Calculations on Tl2MoBr5I [I4mm] with GGA-PBEsol yield a density of states N(E) averaged over approximately EF ± 0.2 eV of 0.537 states/eV per atom, a spin polarization near EF of 100 % and a highest spin moment of any atom of 1.581 μ_B. Calculations on Au6In2Sb [C2/m] with HSE06 hybrid DFT yield a density of states N(E) averaged over approximately EF ± 0.2 eV of 0.298 states/eV per atom. Calculations on vanadium germanide (VGe2) [P6_222] (under biaxial strain of +2% in the (0001) plane, other dimensions fixed) with MGGAC (remark: doubtful: the average over energy may be far from the value at the Fermi level itself, and can even change the other way) yield a density of states N(E) averaged over approximately EF ± 0.2 eV of 0.550 states/eV per atom. Calculations on CdZn2STe2 [C222] (+2% biaxial strain in the (001) plane) with DFT-LDA yield a density of states N(E) averaged over approximately EF ± 0.2 eV of 0.031 states/eV per atom, a strain energy per atom of 4.807 meV per atom and an average in-plane stress (tensile positive) of 1.579 GPa. Calculations on titanium platinum ruthenium silicide (TiPtRu2Si4) [Pm] with GGA-PBEsol yield a density of states N(E) averaged over approximately EF ± 0.2 eV of 0.310 states/eV per atom. With PBEsol+SOC, we obtain for gadolinium palladium silicide (GdPd2Si2) [I4/mmm] (uniaxial ε_[001] = -4.5%, ε⊥ = 0) a density of states N(E) averaged over approximately EF ± 0.2 eV of 0.467 states/eV per atom, a highest spin moment of any atom of 6.760 μ_B and a maximum magnitude of the site-projected orbital moment of 0.037 μ_B. With SCAN+rVV10, we obtain for hafnium vanadium antimonide (Hf6VSb2) [P-62m] (+1.8% shear deformation between [1-100] and [0001]) a density of states N(E) averaged over approximately EF ± 0.2 eV of 0.758 states/eV per atom. With HSE06 hybrid DFT, we obtain for vanadium gold aluminum boride (V4AuAlB2) [P-6m2] a density of states N(E) averaged over approximately EF ± 0.2 eV of 0.305 states/eV per atom, a GH of 100.4 GPa, an E_Hill of 254.6 GPa, a C11 of 318.5 GPa, a C12 of 116.3 GPa and a C13 of 116.0 GPa. With r2SCAN meta-GGA, we obtain for TiSi [Cmmm] a density of states N(E) averaged over approximately EF ± 0.2 eV of 0.512 states/eV per atom and an average electron speed at the Fermi level of 4.607 10⁵ m/s. Calculations on Sr2Zn3Al5 intermetallic [P-4m2] with PBEsol+D3(BJ) (remark: doubtful) yield a density of states N(E) averaged over approximately EF ± 0.2 eV of 0.352 states/eV per atom. Calculations on Pd3Ag intermetallic [Cmmm] with r2SCAN meta-GGA yield a density of states N(E) averaged over approximately EF ± 0.2 eV of 1.068 states/eV per atom, an average electron speed at the Fermi level of 3.463 10⁵ m/s, a GH of 51.28 GPa, an E_Hill of 139.2 GPa, a ν (Hill average) of 0.357 and a longitudinal wave velocity of the polycrystalline aggregate of 4.492 km/s. Calculations on Hg2CuTi-type Ti2FeGa with r2SCAN meta-GGA yield a density of states N(E) averaged over approximately EF ± 0.2 eV of 1.642 states/eV per atom and an average electron speed at the Fermi level of 1.545 10⁵ m/s. With GGA-PBEsol, we obtain for TaV3Pt4 intermetallic [Pmm2] a density of states N(E) averaged over approximately EF ± 0.2 eV of 0.754 states/eV per atom. Calculations on HfPd intermetallic [P4/nmm] with v2-sregTM yield a density of states N(E) averaged over approximately EF ± 0.2 eV of 0.812 states/eV per atom and an average electron speed at the Fermi level of 2.611 10⁵ m/s. With vdW-DF-cx, we obtain for Fe2Co4Si3Ge [Pmm2] (ε_[001] = +2%, uniaxial) a density of states N(E) averaged over approximately EF ± 0.2 eV of 0.775 states/eV per atom, a spin polarization near EF of -27.82 % and a highest spin moment of any atom of 1.982 μ_B. Calculations on scandium platinum antimonide (ScPt5Sb) [P4/mmm] (under 4.5 GPa) with GGA-PBEsol yield a density of states N(E) averaged over approximately EF ± 0.2 eV of 0.151 states/eV per atom.